DFT results

With DD-PBE0 on HSE06 geometries, we obtain for interstitial Ge in zinc-blende SiGe [F-43m] (an ordered alloy, charge +1, spin 1/2, about Cs symmetry, nucleus: Ge with 3 Si at 2.39 to 2.42 Å and 1 Ge at 2.48 Å, 3.19 Å from the atom with the most spin) (remark: this charge is never the stable one; the isotropic part lacks core polarization) an isotropic ⁷³Ge hyperfine coupling a of -18.3 MHz and an axial ⁷³Ge hyperfine coupling b (A∥ = a + 2b) of -1.20 MHz.
With r²SCAN on HSE06 geometries, we obtain for the v_Ge–Fᵢ center in diamond-cubic germanium (at the measured lattice, charge -2, spin 1/2, about C1 symmetry, nucleus: Ge with 4 Ge at 2.45 to 2.46 Å, 2.46 Å from the atom with the most spin) (remark: probably depends on the cell's size; sensitive to the k-mesh; the isotropic part lacks core polarization) an isotropic ⁷³Ge hyperfine coupling a of -12.0 MHz and an axial ⁷³Ge hyperfine coupling b (A∥ = a + 2b) of -1.82 MHz.